Computed values

compound, space group, case, functional, remark, A_iso(²⁵Mg) [MHz], axial component b of the ²⁵Mg hyperfine tensor (A_∥ = A_iso + 2b) [MHz]
MgO, Fm-3m, "N on O's site next to interstitial H, charge -1, spin 1/2, about Cs symmetry, nucleus: Mg with 1 H at 1.85 Å, 1 N at 2.03 Å and 5 O at 2.09 to 2.26 Å, 1.85 Å from the atom with the most spin", DD-PBE0 on HSE06 geometries, this charge is never the stable one; the isotropic part lacks core polarization, 0.30, -0.84
rutile TiO2, P42/mnm, "Mg on Ti's site next to interstitial H, charge 0, spin 1/2, about C1 symmetry, nucleus: Mg with 6 O at 2.02 to 2.09 Å, part of the defect, 2.09 Å from the atom with the most spin", DD-PBE0 on HSE06 geometries, this charge is never the stable one; the isotropic part lacks core polarization, 1.97, -0.27
zinc-blende gallium(III) phosphide, -, "defect pair of a Cd dopant on a Ga site and a Mg dopant on a Ga site, charge -1, spin 1/2, about Cs symmetry, nucleus: Mg with 4 P at 2.45 to 2.49 Å, part of the defect, 2.49 Å from the atom with the most spin", DD-PBE0 on HSE06 geometries, the isotropic part lacks core polarization, 1.87, -0.80
hexagonal boron nitride, -, "defect pair of a C dopant on a N site and a Mg dopant on a B site, at the measured lattice, charge +1, spin 1/2, about Cs symmetry, nucleus: Mg with 3 N at 2.01 to 2.10 Å and 1 C at 2.10 Å, part of the defect, 2.01 Å from the atom with the most spin", DD-PBE0 on HSE06 geometries, the isotropic part lacks core polarization, 6.83, -0.59